Calculations on rhombohedral Fe3Y (R-3m) with GGA-PBEsol yield an average current spin polarisation with electron–phonon scattering alone of 9 %, a maximum current spin polarization in any direction (electron–phonon scattering only) of 10 %, a magnitude of the mean phonon-limited current spin polarization of 9 % and a phonon-limited resistivity along the most conductive direction at room temperature of 43.57 uOhm cm.
With r²SCAN+U, we obtain for β-MnO2 (P4_2/mnm) a G of 118 GPa and a modulus of elasticity in tension of 306 GPa.
Calculations on monoclinic SrMo2O16P4 (P2_1/c) with r²SCAN yield a ρ of 3.73 g/cc, a signed distance to the hull of all other phases (positive above) of 6 meV atom⁻¹ and a cohesive energy Ec of 5.56 eV atom⁻¹.
With r²SCAN+rVV10, we obtain for the (111) facet of orthorhombic In2ZnCu2S5 (C222) (remark: may be polar) a surface energy of 0.7 J m-2.
Calculations on the (10-11) surface of La2GdO3 (P-3m1) with r²SCAN yield a vacuum work function of 2.6 eV.
Calculations on orthorhombic ordered ZnSe0.25S0.75 (Pmm2) (temperature: 600, bands: hse06, carriers: holes, doping: 19) with perturbation theory (r²SCAN) yield an electronic contribution to the dielectric constant as entered in AMSET of 5.7.
Calculations on the (010) facet of orthorhombic TiHf2O6 (Pbcn) with r²SCAN yield a surface energy of 1.3 J m-2.
With r²SCAN, we obtain for monoclinic FeSiB (C2/m) a G of 156 GPa and a modulus of elasticity in tension of 376 GPa.
Calculations on Mn2Co (I4/mmm) with r²SCAN yield a formation energy from the elements of -0.2 eV atom⁻¹.
Calculations on Sc2TiO5 (Cmc21) with HSE yield a computed smallest valence-to-conduction band separation at the same k-point of 5.09 eV, a ρ of 3.64 g/cc and a signed distance to the hull of all other phases (positive above) of -6 meV atom⁻¹.
With r²SCAN+rVV10, we obtain for monoclinic In2ZnSeS3 (P2/m) a volume of 24 Å³/atom.
Calculations on monoclinic Ru2O5 (C2/c) with r²SCAN, by a search for non-collinear orders yield a total magnetization from a noncollinear calculation of 0.00 μB per formula unit.